Calculated properties

## Ti6CO2 (P-31m)
PBEsol results
remark: without LO-TO splitting
highest phonon wavenumber at q = 0 (without LO–TO splitting): 649 cm^-1